Crystal  Space group  System  Theory  Remark  Result
Ru(0001), with a quarter layer of O in hcp hollows (2×2)  -  O atom (in C9H9O3Ru; bonded to C, and to Ru of the surface; one of 2 alike) of the adsorbed product of the step Ru(dmbd)(CO)3 → C9H9O3Ru* + H* (Ru(dmbd)(CO)3 dissociates at a C-H bond of one of the diene's methyls; dmbd = 2,3-dimethylbutadiene), coverage 0.99 per nm²  PBEsol ΔSCF on r2SCAN+rVV10 geometries  its lab check passed, but had no case like this; the product may have lower forms  core-level O 1s binding energy (from the Fermi level, calibrated to one measured line) 531.14 eV
gaseous MoCl4(NH2)⁺  -  cation of: amidotetrachloromolybdenum  ωB97M-V//ωB97X-D3(BJ)  -  ground-state spin multiplicity 1
elementary step *SiOC(CH3)(CHC(CH3)(O)) → *acac + *Si over Rh(211)  -  acac: acetylacetonate  harmonic transition-state theory on optB88-vdW//rev-vdW-DF2  the same calculation in rev-vdW-DF2 missed its lab check on barriers  log10 of the forward rate constant in s⁻¹ (200 °C) 3.9; log10 of the forward rate constant in s⁻¹ (300 °C) 5.6; log10 of the forward rate constant in s⁻¹ (400 °C) 6.8; log10 of the backward rate constant in s⁻¹ (300 °C, per site at unit coverages) 6.9
fcc Cu(111) / W-terminated W5Si3-type W5Si3(110) junction  -  stack given from the bottom up, 12/2 in-plane cell matching, maximum strain 1.8%, parallel close-packed rows  r2SCAN  this method missed its lab check; an idealized interface; a lower structure may exist  work of adhesion (between the lower Cu and the upper W5Si3) 3.58 J/m²
gaseous Al(EtCp)Me2  -  name: (ethylcyclopentadienyl)dimethylaluminium  ωB97M-V//ωB97X-D3(BJ)  not checked against measurements; the ion is at best metastable  adiabatic electron affinity (the anion is rearranged) -0.19 eV; anion vertical detachment energy (the anion is rearranged) 0.98 eV
gaseous WCl4(OH)  -  name: tetrachloro(hydroxo)tungsten  ωB97M-V without VV10//ωB97X-D3(BJ)  -  dipole moment 1.70 D
B-Ta2O5  C2/c  interstitial B (B_i)  r2SCAN with HSE06 band edges + a polaron self-interaction correction  a lower state may be missing  zero phonon line (hole capture at charge +2) 3.96 eV; relaxation energy (hole capture at charge +2) 0.82 eV; mean phonon energy (hole capture at charge +2) 90 meV; lower bound on the Huang Rhys factor (hole capture at charge +2) 9.1; classical barrier to nonradiative capture (hole capture at charge +2) 3.02 eV; emission width at 300 K (hole capture at charge +2) 0.66 eV
Co-for-Cu substitution at the (211) twin boundary in θ-CuAl2  -  one impurity atom per 0.74 nm²  r2SCAN  not checked against measurements  segregation energy from a substitutional site in bulk CuAl2 (negative if bound) (most stable site) -0.32 eV
amorphous In-Ga-Zn oxide (In:Ga:Zn = 2:1:2)  -  O atom (bonded to 3 In and 1 Ga; 3.12 Å from the defect) at an O vacancy (charge 0; the missing O was bonded to 3 In and 1 Ga; nearest metals Ga at 1.8 Å, In at 2.0 Å, In at 2.4 Å, In at 2.5 Å and Ga at 3.5 Å)  HSE06 on r2SCAN geometries  such values missed their lab check; a learned potential made the glass  quadrupole coupling C_Q of ¹⁷O -2.54 MHz
NH on the hydroxylated (001) facet of anatase-phase TiO2 carrying 4.7 terminal OH groups per nm²  -  intact molecule, surface coverage 0.78 nm^-2  HSE06-D3//r2SCAN+rVV10  not checked against measurements; the real surface's reconstruction is left out; at best metastable, as a reacted form is lower in r2SCAN+rVV10  adsorption energy (negative if bound) -1.62 eV
gas-phase reaction HfCl3(OPh) → HfCl3 + OPh  -  -  ωB97M-V//PBE0-D3(BJ)  not checked against measurements  bond dissociation enthalpy at 298 K 435.9 kJ/mol; Gibbs energy of reaction at 298 K and 1 bar 388 kJ/mol; Gibbs energy of reaction at 500 K and 1 bar 353 kJ/mol; Gibbs energy of reaction at 700 K and 1 bar 319 kJ/mol
H/Si(001)-(2×1), H-covered everywhere but the reaction site  -  reaction SiH3* + H* → SiH2* + H2(g) (elimination from an adsorbed fragment; the group's H leaves with the other site's H) at the two atoms of one dimer (Ge-SiH3 and Ge-H), surface supercell of 2.36 nm²  HSE06-D3(BJ)//r2SCAN+rVV10  not checked against measurements; a spin crossing wasn't calculated  activation barrier 2.47 eV; overall barrier (largest rise from any state to a later one, desorption included) 2.47 eV